DFT results

otherwise H-terminated Si(001)-(2×1) with rebonded SB steps, reaction Si2H6(g) → SiH3* + SiH3* (dissociative adsorption) at two neighbouring rebonded atoms at a step's foot (bare Si and bare Si), surface cell area 4.73 nm² by r2SCAN+rVV10 => Si-Si distance at the transition state (a bond that the reaction forms, shorter of two) 2.89 Å, Si-Si distance at the transition state (a bond that the reaction forms, longer of two) 3.09 Å, Si-Si distance at the transition state (a bond that the reaction breaks) 2.39 Å, lower bound on the transition state's imaginary frequency 250 cm-1